Computed values

When ordered SbTeSe0.25S0.75 (P1, No. 1) is calculated with PET-OMAD-S+D3(BJ) (machine-learned potential) (remark: doubtful), the energy relative to the composition-weighted average of SbTeSe and SbTeS in their C2/m forms is 3.517 meV/atom.